According to scalar-relativistic ωB97M-V, a free pair of neutral fluorine and osmium atoms (ΔE = E_pair − ΣE_atom, lowest electronic state identified) (remark: not checked against measurements; lacks spin-orbit coupling, which matters here) has an interaction energy (1.4 Å apart) of 2.463 eV, an interaction energy (1.5 Å apart) of -1.073 eV and an interaction energy (1.6 Å apart) of -2.946 eV.
According to scalar-relativistic Hartree-Fock, an isolated pair of neutral Sc and Pb atoms (lowest electronic state found, relative to the separate atoms) (remark: not checked against measurements; lacks spin-orbit coupling, which matters here) has an interaction energy (1 Å apart) of 197.3 eV, an interaction energy (1.1 Å apart) of 134.2 eV, an interaction energy (1.2 Å apart) of 92.93 eV, an interaction energy (1.3 Å apart) of 64.91 eV, an interaction energy (1.4 Å apart) of 45.48 eV and an interaction energy (1.5 Å apart) of 32.07 eV.
According to scalar-relativistic ωB97M-V, a free pair of neutral phosphorus and palladium atoms (ΔE = E_pair − ΣE_atom, lowest electronic state identified) (remark: not checked against measurements) has an interaction energy (0.25 Å apart) of 7486.7 eV, an interaction energy (0.3 Å apart) of 4952.5 eV, an interaction energy (0.35 Å apart) of 3449.0 eV, an interaction energy (0.4 Å apart) of 2426.3 eV, an interaction energy (0.45 Å apart) of 1734.3 eV and an interaction energy (0.5 Å apart) of 1271.6 eV.
At the scalar-relativistic MP2 level, a free pair of neutral helium and chlorine atoms (ΔE = E_pair − ΣE_atom, lowest electronic state identified) (remark: not checked against measurements) shows an interaction energy (0.6 Å apart) of 67.55 eV, an interaction energy (0.7 Å apart) of 39.89 eV, an interaction energy (0.8 Å apart) of 25.14 eV, an interaction energy (0.9 Å apart) of 17.15 eV, an interaction energy (1 Å apart) of 12.11 eV and an interaction energy (1.1 Å apart) of 8.632 eV.
At the scalar-relativistic CCSD(T) level, the Al–Al pair (neutral atoms, isolated) (ΔE = E_pair − ΣE_atom, lowest electronic state identified) (remark: not checked against measurements) shows an interaction energy (0.1 Å apart) of 12490.2 eV, an interaction energy (0.125 Å apart) of 8771.7 eV, an interaction energy (0.15 Å apart) of 6475.4 eV, an interaction energy (0.2 Å apart) of 3830.8 eV, an interaction energy (0.25 Å apart) of 2414.3 eV and an interaction energy (0.3 Å apart) of 1602.6 eV.
At the scalar-relativistic CCSD(T) level, a free pair of neutral beryllium and barium atoms (ΔE = E_pair − ΣE_atom, lowest electronic state identified) (remark: not checked against measurements) shows an interaction energy (0.125 Å apart) of 10150.9 eV, an interaction energy (0.15 Å apart) of 7413.7 eV, an interaction energy (0.2 Å apart) of 4340.0 eV, an interaction energy (0.25 Å apart) of 2714.4 eV, an interaction energy (0.3 Å apart) of 1795.3 eV and an interaction energy (0.35 Å apart) of 1252.5 eV.
At the scalar-relativistic LDA level, a free pair of neutral rhodium and rhenium atoms (ΔE = E_pair − ΣE_atom, lowest electronic state identified) (remark: not checked against measurements) shows an interaction energy (0.9 Å apart) of 385.8 eV and an interaction energy (1 Å apart) of 228.8 eV.
At the scalar-relativistic MP2 level, a free pair of neutral phosphorus and vanadium atoms (ΔE = E_pair − ΣE_atom, lowest electronic state identified) (remark: not checked against measurements) shows an interaction energy (1 Å apart) of 64.76 eV, an interaction energy (1.2 Å apart) of 25.16 eV, an interaction energy (1.3 Å apart) of 15.51 eV, an interaction energy (1.4 Å apart) of 9.098 eV, an interaction energy (1.5 Å apart) of 4.558 eV and an interaction energy (1.6 Å apart) of 1.137 eV.
According to scalar-relativistic CCSD(T), a free pair of neutral chromium and silver atoms (ΔE = E_pair − ΣE_atom, lowest electronic state identified) (remark: not checked against measurements) has an interaction energy (1.3 Å apart) of 35.99 eV, an interaction energy (1.4 Å apart) of 23.24 eV, an interaction energy (1.5 Å apart) of 15.00 eV, an interaction energy (1.6 Å apart) of 9.619 eV, an interaction energy (2 Å apart) of 0.440 eV and an interaction energy (2.2 Å apart) of -0.825 eV.
According to scalar-relativistic MP2, a free pair of neutral selenium and krypton atoms (ΔE = E_pair − ΣE_atom, lowest electronic state identified) (remark: not checked against measurements) has an interaction energy (1.2 Å apart) of 70.53 eV, an interaction energy (1.3 Å apart) of 47.16 eV, an interaction energy (1.4 Å apart) of 31.39 eV, an interaction energy (1.5 Å apart) of 20.82 eV, an interaction energy (1.6 Å apart) of 13.78 eV and an interaction energy (1.8 Å apart) of 6.073 eV.
According to scalar-relativistic LDA, a free pair of neutral cobalt and rubidium atoms (ΔE = E_pair − ΣE_atom, lowest electronic state identified) (remark: not checked against measurements) has an interaction energy (0.6 Å apart) of 898.3 eV, an interaction energy (0.7 Å apart) of 523.4 eV, an interaction energy (0.8 Å apart) of 295.3 eV, an interaction energy (0.9 Å apart) of 170.0 eV, an interaction energy (1 Å apart) of 101.0 eV and an interaction energy (1.1 Å apart) of 61.24 eV.
According to scalar-relativistic ωB97M-V, a free pair of neutral hydrogen and potassium atoms (ΔE = E_pair − ΣE_atom, lowest electronic state identified) (remark: not checked against measurements) has an interaction energy (0.25 Å apart) of 335.2 eV, an interaction energy (0.3 Å apart) of 238.8 eV, an interaction energy (0.35 Å apart) of 174.0 eV, an interaction energy (0.4 Å apart) of 128.4 eV, an interaction energy (0.45 Å apart) of 95.67 eV and an interaction energy (0.5 Å apart) of 72.08 eV.
At the scalar-relativistic MP2 level, a free pair of neutral iron and molybdenum atoms (ΔE = E_pair − ΣE_atom, lowest electronic state identified) (remark: not checked against measurements; less sure, as one determinant describes the pair poorly) shows an interaction energy (1 Å apart) of 93.66 eV and an interaction energy (1.1 Å apart) of 52.12 eV.
At the scalar-relativistic r2SCAN level, a free pair of neutral neon and potassium atoms (ΔE = E_pair − ΣE_atom, lowest electronic state identified) (remark: not checked against measurements) shows an interaction energy (0.125 Å apart) of 9671.2 eV, an interaction energy (0.15 Å apart) of 7105.0 eV, an interaction energy (0.2 Å apart) of 4147.0 eV, an interaction energy (0.25 Å apart) of 2602.4 eV, an interaction energy (0.3 Å apart) of 1739.8 eV and an interaction energy (0.35 Å apart) of 1231.1 eV.
According to scalar-relativistic ωB97M-V, a free pair of neutral chromium and tantalum atoms (ΔE = E_pair − ΣE_atom, lowest electronic state identified) (remark: not checked against measurements) has an interaction energy (0.3 Å apart) of 9698.7 eV, an interaction energy (0.35 Å apart) of 6452.0 eV, an interaction energy (0.4 Å apart) of 4379.9 eV, an interaction energy (0.45 Å apart) of 3041.8 eV, an interaction energy (0.5 Å apart) of 2168.6 eV and an interaction energy (0.6 Å apart) of 1170.7 eV.
According to scalar-relativistic ωB97M-V, an isolated pair of neutral Re atoms (lowest electronic state found, relative to the separate atoms) (remark: not checked against measurements) has an interaction energy (0.45 Å apart) of 7417.9 eV, an interaction energy (0.5 Å apart) of 5214.9 eV, an interaction energy (0.6 Å apart) of 2629.5 eV, an interaction energy (0.7 Å apart) of 1424.6 eV, an interaction energy (0.8 Å apart) of 806.6 eV and an interaction energy (0.9 Å apart) of 468.6 eV.
At the scalar-relativistic LDA level, a free pair of neutral hydrogen and indium atoms (ΔE = E_pair − ΣE_atom, lowest electronic state identified) (remark: not checked against measurements) shows an interaction energy (0.05 Å apart) of 9181.1 eV, an interaction energy (0.07 Å apart) of 5733.0 eV, an interaction energy (0.1 Å apart) of 3332.6 eV, an interaction energy (0.125 Å apart) of 2302.6 eV, an interaction energy (0.15 Å apart) of 1675.0 eV and an interaction energy (0.2 Å apart) of 993.0 eV.
According to scalar-relativistic Hartree-Fock, a free pair of neutral chlorine and selenium atoms (ΔE = E_pair − ΣE_atom, lowest electronic state identified) (remark: not checked against measurements) has an interaction energy (0.2 Å apart) of 10768.3 eV, an interaction energy (0.25 Å apart) of 6608.1 eV, an interaction energy (0.3 Å apart) of 4282.2 eV, an interaction energy (0.35 Å apart) of 2927.0 eV, an interaction energy (0.4 Å apart) of 2097.9 eV and an interaction energy (0.45 Å apart) of 1553.4 eV.
At the scalar-relativistic r2SCAN level, the Li–Li pair (neutral atoms, isolated) (ΔE = E_pair − ΣE_atom, lowest electronic state identified) (remark: not checked against measurements) shows an interaction energy (0.6 Å apart) of 29.18 eV, an interaction energy (0.7 Å apart) of 18.40 eV, an interaction energy (0.8 Å apart) of 12.21 eV, an interaction energy (0.9 Å apart) of 8.568 eV, an interaction energy (1 Å apart) of 6.339 eV and an interaction energy (1.1 Å apart) of 4.900 eV.
At the scalar-relativistic ωB97M-V level, a free pair of neutral nickel and tin atoms (ΔE = E_pair − ΣE_atom, lowest electronic state identified) (remark: not checked against measurements) shows an interaction energy (0.7 Å apart) of 644.9 eV, an interaction energy (0.8 Å apart) of 395.0 eV, an interaction energy (0.9 Å apart) of 248.9 eV, an interaction energy (1 Å apart) of 157.9 eV, an interaction energy (1.1 Å apart) of 98.80 eV and an interaction energy (1.2 Å apart) of 61.69 eV.
According to scalar-relativistic PBE0, the Te–Te pair (neutral atoms, isolated) (ΔE = E_pair − ΣE_atom, lowest electronic state identified) (remark: not checked against measurements) has an interaction energy (0.35 Å apart) of 9771.2 eV, an interaction energy (0.4 Å apart) of 6855.9 eV, an interaction energy (0.45 Å apart) of 4957.5 eV, an interaction energy (0.5 Å apart) of 3668.2 eV, an interaction energy (0.6 Å apart) of 2067.2 eV and an interaction energy (0.7 Å apart) of 1223.7 eV.
According to scalar-relativistic MP2, a free pair of neutral lithium and silicon atoms (ΔE = E_pair − ΣE_atom, lowest electronic state identified) (remark: not checked against measurements) has an interaction energy (0.6 Å apart) of 90.91 eV, an interaction energy (0.7 Å apart) of 55.10 eV, an interaction energy (0.8 Å apart) of 35.06 eV, an interaction energy (0.9 Å apart) of 23.45 eV, an interaction energy (1 Å apart) of 16.39 eV and an interaction energy (1.1 Å apart) of 11.81 eV.
At the scalar-relativistic PBE0 level, a free pair of neutral iridium and mercury atoms (ΔE = E_pair − ΣE_atom, lowest electronic state identified) (remark: not checked against measurements) shows an interaction energy (0.45 Å apart) of 8061.1 eV, an interaction energy (0.5 Å apart) of 5588.2 eV, an interaction energy (0.6 Å apart) of 2889.7 eV, an interaction energy (0.7 Å apart) of 1611.4 eV, an interaction energy (0.8 Å apart) of 937.6 eV and an interaction energy (0.9 Å apart) of 563.5 eV.
At the scalar-relativistic LDA level, a free pair of neutral helium and thallium atoms (ΔE = E_pair − ΣE_atom, lowest electronic state identified) (remark: not checked against measurements; lacks spin-orbit coupling, which matters here) shows an interaction energy (2 Å apart) of 0.442 eV, an interaction energy (2.2 Å apart) of 0.153 eV, an interaction energy (2.4 Å apart) of 0.025 eV, an interaction energy (2.6 Å apart) of -0.025 eV and an interaction energy (2.8 Å apart) of -0.039 eV.